First-principles data

Ba2BiVN4 (space group P4mm) | r²SCAN (remark: doubtful) | formation energy: -0.56 eV per atom
Mg6MnAs2 (space group P-62m) | r²SCAN | formation energy: -0.25 eV per atom
Ni2BiSbAs2 (space group P21) | optPBE-vdW | formation energy: -0.12 eV per atom
WPd3 (space group Pm-3m) | RPA@PBEsol (remark: doubtful: it includes the strain energy of another functional's geometry) | formation energy: 0.15 eV per atom
B82 Ni2In | PET-OMat-S (machine-learned potential) | formation energy: -0.02 eV per atom
Ba2MgF6 (space group I4/mmm) | GGA-PBEsol | formation energy: -3.74 eV per atom
Y3C2 (space group R-3m) | MACE-MPA-0 (machine-learned potential) | formation energy: -0.33 eV per atom
SrAg3Ga2 (space group P6/mmm) | PET-OMat-S (machine-learned potential) | formation energy: -0.26 eV per atom
In3GaTeSe3 (space group Pm), Pm-ordered, unlike-pair fraction 39% | DFT-LDA (remark: doubtful: it includes the strain energy of another functional's geometry) | formation energy: -0.40 eV per atom
C2H6Cu (space group P21/c) | r²SCAN+SOC (remark: doubtful: it includes the strain energy of another functional's geometry) | formation energy: 0.12 eV per atom
GdSb2O4Cl (space group P4/mmm) | N12 | formation energy: -2.02 eV per atom
WHfS4 (space group P-6m2) | DFT-LDA | formation energy: -1.19 eV per atom
WAl2Mo2C5 (space group R3m) | PET-OMAD-S (machine-learned potential) | formation energy: 0.18 eV per atom
Rb2HfClBr5 (space group I4mm) | PET-OMAD-S (machine-learned potential) | formation energy: -1.81 eV per atom
HfGeSe4 (space group I41/a) | GGA-PBEsol | formation energy: -0.64 eV per atom
Cu2O (space group Imma) | LAK (remark: doubtful: it includes the strain energy of another functional's geometry) | formation energy: -0.54 eV per atom; vs measured: Cu2O (cubic, Pn-3m): formation enthalpy = -168.6 kJ/mol, or -0.5825 eV/atom
CeZnGe (space group P63/mmc) | optB86b-vdW | formation energy: -0.57 eV per atom
TiPdNiAl (space group P-6m2) | GGA-PBEsol | formation energy: -0.61 eV per atom
Cu3In2 (space group Cmce) | r²SCAN | formation energy: 0.02 eV per atom
Zr2PdAu3 (space group P4mm) | DFT-LDA (remark: doubtful: it includes the strain energy of another functional's geometry) | formation energy: -0.75 eV per atom
AgNiCuAl (space group Pmmm) | GGA-PBEsol | formation energy: -0.18 eV per atom
pyrochlore-type Sc2Si2O7 | r²SCAN | formation energy: -3.41 eV per atom
Sc6TeSSe (space group Cm) | PET-OMat-S (machine-learned potential) | formation energy: -0.97 eV per atom
Au5PS4Cl2 (space group Cm) | MACE-MPA-0 (machine-learned potential) | formation energy: -0.10 eV per atom
IrPtNiGa (space group P4/nmm) | DFT-LDA (remark: doubtful: it includes the strain energy of another functional's geometry) | formation energy: -0.29 eV per atom
Ba2HfOS3 (space group Immm) | GGA-PBEsol | formation energy: -2.37 eV per atom
FeCo4Sn (space group C2/m) | MACE-MPA-0 (machine-learned potential) | formation energy: 0.09 eV per atom
Cu2ZnTiS2Se2 (space group Ama2) | GGA-PBEsol | formation energy: -0.60 eV per atom
Ti2PtAl3 (space group Cmmm) | r²SCAN | formation energy: -0.73 eV per atom
Ni3CoInBi (space group P-6m2) | RPA@r²SCAN | formation energy: 0.13 eV per atom
CoAg2CuSn4 (space group P3m1) | HSE (remark: doubtful: it includes the strain energy of another functional's geometry) | formation energy: 0.13 eV per atom
HfTa2AlC4 (space group P1), P1 order with 58% unlike pairs | rMS-RPBEl (remark: doubtful: it includes the strain energy of another functional's geometry) | formation energy: -0.47 eV per atom